Formula; Symmetry; Theory; Theoretical E_gap [eV]
Sn2Ag2Sr3P4; P-3m1; rMS-RPBEl; 0.00